Simulation summary

SCAN predicts that Zr₂CN (R3̄m) has a near-Fermi-level density of states (DOS, window half-width ≈ 0.2 eV) of 0.242 states/eV per atom and a mean Fermi speed of 8.491 10⁵ m/s.
r2SCAN gives iridium (at 8 GPa) a near-Fermi-level density of states (DOS, window half-width ≈ 0.2 eV) of 0.852 states/eV per atom, a mean Fermi speed of 8.406 10⁵ m/s and a melting temperature Tm of 2734 K. Experiment gives Ir (Fm-3m) at ambient pressure a melting point of 2450 °C (rounded to nearest 10 C).
r2SCAN+rVV10 predicts that AlBNAs (R3m) (at 2 GPa) has a near-Fermi-level density of states (DOS, window half-width ≈ 0.2 eV) of 0.141 states/eV per atom.
PBE gives Li2AuAgSn2 (P-6m2) (+2% biaxial strain in the (0001) plane) a near-Fermi-level density of states (DOS, window half-width ≈ 0.2 eV) of 0.264 states/eV per atom.
PBEsol gives iron (Fm3̄m) (remark: doubtful) a near-Fermi-level density of states (DOS, window half-width ≈ 0.2 eV) of 1.631 states/eV per atom, a mean Fermi speed of 3.748 10⁵ m/s, a GH of 189.5 GPa, a Hill Young's modulus EH of 474.8 GPa, an elastic tensor component C11 of 472.1 GPa and an elastic tensor component C12 of 243.7 GPa. In experiments on Fe (ferrite, Im-3m), the Young's modulus is 206 GPa. In experiments on Fe (α bcc, Im-3m), the shear modulus is 82 GPa.
PBEsol gives FePt₂Au (P4/mmm) (on the lattice of FePt2Ni) (remark: doubtful) a near-Fermi-level density of states (DOS, window half-width ≈ 0.2 eV) of 0.962 states/eV per atom.
LDA predicts that TaGe (F4̄3m) has a near-Fermi-level density of states (DOS, window half-width ≈ 0.2 eV) of 0.838 states/eV per atom and a mean Fermi speed of 3.782 10⁵ m/s.
PBEsol predicts that NbC (Fm-3m) (on the lattice of VC) has a near-Fermi-level density of states (DOS, window half-width ≈ 0.2 eV) of 0.284 states/eV per atom, a mean Fermi speed of 9.598 10⁵ m/s, a GH of 352.9 GPa, a Hill Young's modulus EH of 916.3 GPa, an elastic tensor component C11 of 1682 GPa and an elastic tensor component C12 of 295.5 GPa. Measurements on unstrained NbC (B1, Fm-3m) find a shear modulus of 188 GPa (300 K). Measurements on unstrained NbC (cubic, Fm-3m) find a Young's modulus of 500 GPa (300 to 700 K).
revPBE gives Mo4O5 (I4/m) (remark: doubtful: the cell's symmetry or starting geometry may have kept it from a lower structure) a near-Fermi-level density of states (DOS, window half-width ≈ 0.2 eV) of 0.672 states/eV per atom.
PBE+D3(BJ) predicts that tin telluride (R3̄m) (on the lattice of PtTe) (remark: doubtful) has a near-Fermi-level density of states (DOS, window half-width ≈ 0.2 eV) of 0.200 states/eV per atom.
PBE+D3 gives Cu2PbSnTe4 (I-4) (+2.4% biaxial strain in the (100) plane) a near-Fermi-level density of states (DOS, window half-width ≈ 0.2 eV) of 0.549 states/eV per atom, a strain energy of 1.500 meV per atom and a half-trace of the in-plane stress tensor (compression negative) of 0.488 GPa.
WC gives manganese telluride (P6₃/mmc) (+6.75% shear strain between [11-20] and [0001]) (remark: doubtful) a near-Fermi-level density of states (DOS, window half-width ≈ 0.2 eV) of 0.347 states/eV per atom.
PBEsol predicts that RhCoPt₂ (C2/m) (+1% uniaxial strain along [001]) has a near-Fermi-level density of states (DOS, window half-width ≈ 0.2 eV) of 1.421 states/eV per atom, a mean Fermi speed of 2.971 10⁵ m/s, a spin polarisation near the Fermi level of -14.68 %, a largest atomic spin magnetic moment of 1.986 μB, a strain energy of 1.407 meV per atom and a uniaxial normal stress (compression negative) of 3.144 GPa.
PBE predicts that NaFeNb₂O₆ (P4/mmm) has a near-Fermi-level density of states (DOS, window half-width ≈ 0.2 eV) of 0.593 states/eV per atom, a spin polarisation near the Fermi level of -73.38 % and a largest atomic spin magnetic moment of 3.250 μB.
PBEsol gives Zr₄CN₃ (Pm3̄m) (+2.4% biaxial strain in the (001) plane) a near-Fermi-level density of states (DOS, window half-width ≈ 0.2 eV) of 0.300 states/eV per atom, a strain energy of 25.44 meV per atom and a half-trace of the in-plane stress tensor (compression negative) of 13.29 GPa.
r2SCAN predicts that TiCoAg2Al2 (Amm2) (on the lattice of TiCoPt2Al2) has a near-Fermi-level density of states (DOS, window half-width ≈ 0.2 eV) of 0.536 states/eV per atom.